DFT results

Compound, Method, Remark, "Width (standard deviation) of the distribution over sites of V_O filling energies (from half a molecule of N2, charge going from 0 to -1, E_F = E_CBM) [eV]", "Width (standard deviation) of the distribution over sites of V_O filling energies (from half a molecule of N2, charge going from +2 to -1, E_F = E_CBM) [eV]"
N dopant at the O site of amorphous Ga-Zn-O with cation ratio Ga:Zn = 2:1, HISS, "a learned potential made the glass; not checked against measurements, and a related check on crystals missed", 0.58, 0.85